DFT (r2SCAN) predicts that Ni2Si2TiW (space group P2_1/m, No. 11) (pressurized to 10 GPa) has a lattice constant a of 5.999 Å, a lattice constant b of 3.574 Å, a lattice constant c of 6.838 Å, a density of 9.181 g/cm³, a mean distance to the nearest neighbour of 2.336 Å and a shortest distance from W to its first shell of neighbours of 2.531 Å.
DFT (r2SCAN) predicts that HfRuGe (space group P-6m2) has a density of 11.80 g/cm³, a mean distance to the nearest neighbour of 2.626 Å, a lattice constant a of 4.290 Å, a lattice constant c of 3.108 Å and a mean distance from the Hf site to its 14 nearest neighbours of 2.950 Å.
PET-MAD-S 1.6 (machine-learned potential) gives BeMg5NiS8 (space group Immm, No. 71) a shear modulus (Hill average) of 43.26 GPa, a Young's modulus (Hill average) of 107.7 GPa, a Poisson's ratio (Hill average) of 0.245, a longitudinal speed of sound in a polycrystal of 6.733 km/s, a transverse speed of sound in a polycrystal of 3.913 km/s and an elastic Debye temperature of 498.2 K.
LAK gives AuIn2Pd (space group P-3m1, No. 164) a density of states within about 0.2 eV of the Fermi level of 0.429 states/eV per atom and a mean Fermi velocity of 8.948 10⁵ m/s.
DD-r2SCANH predicts that carbon oxysulfide (space group R3m, No. 160) (biaxial ε_∥ = +1%, (10-10) plane) has a calculated band gap of 8.64 eV.
PET-OMat-S (machine-learned potential) predicts that Fe3Rh5 (space group P4/mmm, No. 123) has a formation energy of -0.01 eV/atom.
DFT (PBEsol) gives B1 indium(III) arsenide a density of states within about 0.2 eV of the Fermi level of 0.559 states/eV per atom and a mean Fermi velocity of 8.692 10⁵ m/s.
GLLB-SC predicts that C2H6Cl2STe (space group P2_1, No. 4) has a calculated smallest direct gap of 4.039 eV.